- Ga3 P1 Sb2 (No. 22): DFT-PBE lattice constant a 5.976 Å, lattice constant b 5.978 Å, lattice constant c 17.97 Å, density 5.005 g/cm³, mean distance to the nearest neighbour 2.563 Å